DFT results

Crystal, Space group, Case, Method, Result
Mg3PdGa3 intermetallic, No. 12, "(100) face, outermost layer Mg, subsurface Ga", r²SCAN, outer atoms move out from slab middle (Mg) -0.36 Å
(010) Ge4Te3Se surface, No. 13, "outermost layer 2 Te, subsurface 2 Ge", r2SCAN+rVV10, outer atoms move out from slab middle (Te) 0.10 Å
Mg3W2Al18 intermetallic, No. 227, "(110) face, outermost layer half a layer of Al, subsurface half a layer of MgW, 2 Al, 2 Al, half a layer of Al and Mg2WAl4", r²SCAN, outer atoms move out from slab middle (Al) -0.23 Å
Ho3CuSiS7, P63, "(11-20) surface, ending in Ho over HoS", r²SCAN, outer atoms move out from slab middle (Ho) -0.37 Å
calcium pyrotantalate (Ca2Ta2O7), No. 12, "(010) face, outermost layer Ca, subsurface 2 O", r²SCAN, outer atoms move out from slab middle (Ca) -0.20 Å
Er6MnBi2 intermetallic, No. 189, "(10-10) face, outermost layer Er, subsurface Bi", r2SCAN+rVV10, outer atoms move out from slab middle (Er) -0.21 Å
(112) Ba4P2O surface, No. 139, "outermost layer half a layer of Ba, subsurface Ba", r2SCAN+rVV10, outer atoms move out from slab middle (Ba) -0.25 Å
keutschite (AgCu2AsS4), -, "(102) face, outermost layer S, subsurface AgCu2AsS2", r²SCAN, outer atoms move out from slab middle (S) 0.17 Å
calcium tin oxide Ca2Sn3O8, No. 12, "(110) face, outermost layer O, subsurface O and Ca", r²SCAN, outer atoms move out from slab middle (O) -0.12 Å
niobium monoxide (NbO), No. 221, "(110) face, outermost layer half a layer of Nb2O2, subsurface NbO", r²SCAN, outer atoms move out from slab middle (Nb) -0.29 Å; outer atoms move out from slab middle (O) 0.08 Å
zinc phosphorus trisulfide (Zn2P2S6), No. 12, "(110) face, outermost layer S, subsurface Zn, S, S and P", r2SCAN+rVV10, outer atoms move out from slab middle (S) 0.01 Å
lithium gadolinium chloride LiGdCl4, No. 88, "(112) face, outermost layer Cl, subsurface 2 Cl", r²SCAN, outer atoms move out from slab middle (Cl) 0.00 Å